Calculated properties

Formula & Symmetry & Case & Method & Remark & Result \\
\hline
In3P2Sb & Cm, No. 8 & - & PET-MAD-S 1.6+D3(BJ) (machine-learned potential) & - & transverse speed of sound in a polycrystal 2.220 km/s; elastic Debye temperature 242.9 K \\
Au2ZnSiTe4 & I-4, No. 82 & in the unit cell of Ag2ZnSiTe4 & PBEsol & without LO-TO splitting & highest zone-center phonon 314 cm-1 \\
TiTa2Al4 & I4/mmm & - & HSE06 & doubtful: the average over energy may be far from the value at the Fermi level itself, and can even change the other way & density of states within about 0.2 eV of the Fermi level 0.221 states/eV per atom \\
BaCu & P63/mmc & - & vdW-DF3-opt2 & - & volume 33.7 Å³/atom \\
Hf2VAu intermetallic & P4/mmm, No. 123 & - & HSE06 & - & density of states within about 0.2 eV of the Fermi level 0.779 states/eV per atom; mean Fermi velocity 4.266 10⁵ m/s \\
ZrTiSi (zirconium titanium silicide) & I4/mmm, No. 139 & - & LDA & - & density of states within about 0.2 eV of the Fermi level 0.930 states/eV per atom \\
Lu3N2 (lutetium nitride) & P-3m1, No. 164 & in the unit cell of Sc3N2 & PBEsol & - & resistivity times mean free path, ρλ (along c) 66.34 10⁻¹⁶ Ω m² \\
TiSiC2 & P-4m2, No. 115 & +2% strain along [001], no Poisson relaxation & r²SCAN & - & energy relative to the unstrained cell 4.559 meV/atom; uniaxial stress, positive in tension 6.351 GPa \\
W2Ru & Cmmm & - & r2SCAN+D3(BJ) & - & volume 15.1 Å³/atom \\
Mg6ZnAl intermetallic & Pm-3, No. 200 & - & PET-OMAD-S (machine-learned potential) & - & volume 20.3 Å³/atom \\
Na2MgZrTe4 & P2/m & - & MS0 & - & calculated smallest direct gap 0.414 eV \\
NdSeF & Cmme, No. 67 & in the unit cell of NdTeF & PBEsol & - & magnetic moment 0.00 μB/atom \\
SrGeF & R-3m, No. 166 & - & LDA & doubtful: it includes the strain energy of another functional's geometry & formation energy -2.36 eV/atom \\
Sr3La4O9 (strontium lanthanum oxide) & R3, No. 146 & - & HSE06 & - & calculated band gap 4.59 eV \\
InPtAl5 intermetallic & P4/mmm, No. 123 & - & r2SCAN+rVV10 & - & density of states within about 0.2 eV of the Fermi level 0.369 states/eV per atom \\
W2Si3C5 & P3m1 & - & PBEsol & - & bulk modulus 233 GPa \\